DFT results

formula	system	method	remark	result
amorphous 10:1:1 indium-gallium-zinc oxide	O atom (bonded to 4 In; 3.90 Å from the defect) at interstitial H (charge -1; as a hydroxyl; nearest metals In at 2.4 Å, In at 2.5 Å, In at 2.7 Å, In at 2.9 Å and Ga at 3.2 Å)	r2SCAN	such values missed their lab check; a learned potential made the glass; it may ionize in a larger cell; metals trap two of the electrons, and in HSE06 such forms are almost never as stable as charge +1; includes a lasting rearrangement of the glass	quadrupole coupling C_Q of ¹⁷O -2.17 MHz; field-gradient asymmetry η 0.76
wet-chemical scission of the organosilicate low-k model compound Si(CH3)2(OH)–OSi(OH)3 at its Si–O bond by OH⁻ plus N(CH3)4⁺ in aqueous medium	associative mechanism, 3 additional explicit waters, preformed etchant complex at 1 mol/L	ωB97M-V/SMD//B3LYP-D4	this method missed its lab check	Gibbs energy barrier at 25 °C (largest rise from the reactants or any minimum reached first) 82.4 kJ/mol; log10 of the Eyring rate per bond in s⁻¹ (25 °C, 1 mol/L of preassociated etchant) -1.6
α-AlF3(01-12) at the hexacoordinated surface site	top Al atom (originally bonded to 6 F) carrying 2 CH3CN, A = 1.92 nm² per surface cell	r²SCAN+rVV10	a state may be metastable	Bader charge of the Al atom 2.63 e; total Bader charge of the ligands 0.10 e; outward displacement of the Al atom 1.40 Å; length of the Al atom's shortest bond to the surface 1.76 Å; number of the Al atom's remaining bonds to the surface 3
bilayer of BiTeCl (Te-Bi-Cl from the bottom) sliding from AbC AbC to AbC BcA stacking	site order: bottom to top, uppercase = anion	optB86b-vdW	not checked against measurements; sensitive to the choice of valence shells	interlayer binding energy (in AbC AbC stacking) 16.60 meV/Å²; sliding barrier (out of AbC AbC stacking) 24.44 meV per unit cell; sliding barrier per area (out of AbC AbC stacking) 1.573 meV/Å²; sliding barrier (out of AbC BcA stacking) 17.82 meV per unit cell; peak interlayer shear stress (out of AbC AbC stacking) 318 MPa